{"formula": "CuSbF2Br2", "sg": "P4mm", "xc": "revPBE+D3(BJ)", "density of states within about 0.2 eV of the Fermi level [states/eV per atom]": 0.137}
{"formula": "Cd2Mg2S3Te", "sg": "Pmmm", "case": "at 8 GPa", "xc": "AM05", "density of states within about 0.2 eV of the Fermi level [states/eV per atom]": 0.075}
{"formula": "MoP", "sg": "P-6m2", "case": "+1% biaxial strain in the (10-10) plane", "xc": "PBE", "density of states within about 0.2 eV of the Fermi level [states/eV per atom]": 0.404, "mean Fermi velocity [10⁵ m/s]": 6.008, "energy relative to the unstrained cell [meV/atom]": 3.874, "mean in-plane stress, positive in tension [GPa]": 4.406}
{"formula": "intermetallic Au4CuIn2Sn", "sg": "Pmm2", "case": "at 16 GPa", "xc": "PBE+D3(BJ)", "density of states within about 0.2 eV of the Fermi level [states/eV per atom]": 0.306}
{"formula": "PdAsSe", "sg": "Immm", "xc": "LDA (VWN)", "density of states within about 0.2 eV of the Fermi level [states/eV per atom]": 0.555}
{"formula": "Ta6CN2", "sg": "P312", "case": "uniaxial [0001] strain of +2.4%", "xc": "PBE", "density of states within about 0.2 eV of the Fermi level [states/eV per atom]": 0.294}
{"formula": "intermetallic W3Ag", "sg": "P2/m", "case": "+1% biaxial strain parallel to (010)", "xc": "r2SCAN", "density of states within about 0.2 eV of the Fermi level [states/eV per atom]": 0.670}
{"formula": "HfAl", "sg": "P-6m2", "case": "+1% uniaxial strain along [1-100]", "xc": "PBEsol", "density of states within about 0.2 eV of the Fermi level [states/eV per atom]": 1.091, "mean Fermi velocity [10⁵ m/s]": 3.750, "energy relative to the unstrained cell [meV/atom]": 0.353, "uniaxial stress, positive in tension [GPa]": 0.700}